First-principles data

| Compound | Symmetry | Case | Method | Result |
|---|---|---|---|---|
| tetragonal In1 N4 Sc2 Y1 | P4/mmm, No. 123 | - | MACE-MPA-0 (machine-learned potential) | compression modulus 181 GPa |
| monoclinic C6 Nb2 Sr1 Ta1 | Cm, No. 8 | (010) biaxial strain, ε = -2.4% | PET-MAD-S 1.6 (machine-learned potential) | strain energy 11.69 meV atom⁻¹; half-trace of the in-plane stress tensor (compression negative) -6.498 GPa |